According to r2SCAN, the complex formed by substitutional Mo on the W site and H in an interstitial position in 2H-S₂W (2H polytype, at the measured lattice, charge -1, atom: Mo with 6 S at 2.37 to 2.73 Å, part of the defect) has a Bader charge of Mo (ground state) of 1.12 e.
According to r2SCAN, an extra Mo atom in amorphous As2Se3 (charge +1, mean over cells' lowest sites) (remark: a learned potential made the glass; the guest binds to a flaw of the glass in some cells) has a Bader charge of Mo of 1.11 e and a net spin moment of 1 μB.
At the r2SCAN level, interstitial Mo in amorphous Ta₃N₅ (q = +6, mean over supercells) (remark: a learned potential made the glass) shows a Bader charge of Mo (at the transition state of migration) of 2.17 e, a net spin moment (at the transition state of migration) of 0.0 μB, a distance from Mo to its nearest atom (at the transition state of migration) of 1.85 Å and a strain energy of the glass (at the transition state of migration) of 10.18 eV.
At the r2SCAN on r2SCAN+rVV10 geometries level, a surface Mo atom (bonded to 2 O and 10 Mo, and to Co of the adsorbate; 1.0 Å below the adsorbate-free surface's top heavy atom) beside reacted dicobalt hexacarbonyl tert-butylacetylene (rearranged) on Mo(110)-(2×1) with 0.5 ML of O in threefold hollow sites (surface coverage 0.55 nm⁻²) (remark: other products may be lower) shows a Bader charge of Mo (ground state) of 0.63 e and a Bader charge of Mo (with the core hole, counting its charge) of 0.16 e.
At the r2SCAN on r2SCAN+rVV10 geometries level, a Mo atom (bonded to O and 4 Cl, and to O of the surface) of intact adsorbed MoOCl4 on bare monoclinic-phase HfO₂ (1̄11) substrate (surface coverage 0.76 nm⁻²) (remark: less sure, as electrons probably drifted into a level that the hole pulls down) shows a Bader charge of Mo (with the core hole, counting its charge) of 2.13 e and an adsorbate's gain of Bader electrons with the core hole (which overstates the charge transfer) of 0.52.
At the r2SCAN level, interstitial Mo in amorphous Y₂Si₂O₇ (for q = +1, averaged over cells with only the lowest-energy site of each counted) (remark: a learned potential made the glass) shows a Bader charge of Mo of 1.66 e and a net spin moment of 3 μB.
At the r2SCAN level, substitutional Mo on the Ta site in B₂Ta (space group No. 191) shows a Bader charge of Mo of 0.92 e, a magnetic moment of Mo of 0 μB, a relaxation volume of -0.3 Å³ and a shortest Mo-B distance of 2.32 Å.
At the r2SCAN level, the complex formed by substitutional N on the S site and substitutional W on the Mo site in 2H-MoS₂ (space group No. 194) (2H polytype, at the measured lattice, charge -1, atom: Mo with 1 N at 2.03 Å and 5 S at 2.41 to 2.42 Å, 2.0 Å from the defect) shows a Bader charge of Mo (ground state) of 1.39 e and a change in the Bader charge of Mo (from the perfect crystal) of 0.13 e.
At the r2SCAN on r2SCAN+rVV10 geometries level, a Mo atom (bonded to 6 F, and to As of the surface) of intact adsorbed MoF6 on bare GaAs(110) (coverage 0.74 per nm²) (remark: less sure, as electrons probably drifted into a level that the hole pulls down) shows a Bader charge of Mo (with the core hole, counting its charge) of 2.49 e and an adsorbate's gain of Bader electrons with the core hole (which overstates the charge transfer) of 1.01.